Calculated properties

Q: What does PBEsol on rescaled r²SCAN geometries give for a pair of substitutional tungsten (replacing aluminum) and interstitial oxygen atoms in Al (space group #225) (108-site supercell) (remark: not checked against measurements; takes r2SCAN's k-mesh correction, which is too large for this functional; may not be converged with the k-mesh; only an order of magnitude, with no vibrational entropy)?
A: The base-10 logarithm of the mass-action constant for pair formation at 100 °C (dilute solution, concentrations per host atom) is 2.4 and the base-10 logarithm of the mass-action constant for pair formation at 400 °C (dilute solution, concentrations per host atom) is 1.9.

Q: What does PBEsol on rescaled r²SCAN geometries give for the Al-Ru pair (Al on Cu's site and Ru on Cu's site) in Cu (space group Fm-3m) (108-site supercell) (remark: not checked against measurements; only an order of magnitude, with no vibrational entropy)?
A: The base-10 logarithm of the mass-action constant for pair formation at 100 °C (dilute solution, concentrations per host atom) is 4.4 and the base-10 logarithm of the mass-action constant for pair formation at 400 °C (dilute solution, concentrations per host atom) is 3.0.